DFT results

crystal; space group; system; functional; remark; result
Ca3La2; R-3m; under 8 GPa; GGA-PBEsol; without LO-TO splitting; top zone-centre optical mode 207 cm^-1
MgNi5; Cmmm; -; HSE; -; "near-Fermi-level density of states (DOS, window half-width ≈ 0.2 eV) 0.326 states/eV per atom; spin polarization around the Fermi energy -35.89 %; maximum spin magnetic moment on a single atom 0.863 μB"
Pd4TaTiZn2; Cmmm; -; GGA-PBEsol; doubtful: it relaxed to a cell whose proportions differ from the given one's by over 8%; incompressibility 191 GPa
AlCuPtRu; Pmmm; -; HSE; -; incompressibility 218 GPa
Cd2HgMg2S6Zn; Cm; -; GGA-PBEsol; -; incompressibility 62 GPa
ordered In0.5GaAl0.5NAs; Cm; -; HSE; -; volume per atom 17.0 A^3/atom
ordered MgSiP0.5As1.5; C2; -; LDA; -; conduction-band effective mass 0.32 m0
ordered Ti0.5Zr0.5B; Amm2; -; r2SCAN+rVV10; -; "near-Fermi-level density of states (DOS, window half-width ≈ 0.2 eV) 0.625 states/eV per atom; avg. Fermi velocity vF 3.464 10⁵ m/s; isotropically averaged Drude plasma energy 4.551 eV; orientation-averaged ρλ product 10.22 10⁻¹⁶ Ω m²"